Calculated properties

According to r²SCAN (on a learned potential's structures, which DFT didn't relax again where its forces were small, with any size correction from that potential's own relaxations), yttrium oxycarbonate [Cmcm] (ion: Cu, by: interstitial, directions: 1) has an E_m (Cu_i, lowest-barrier path) of 1.02 eV.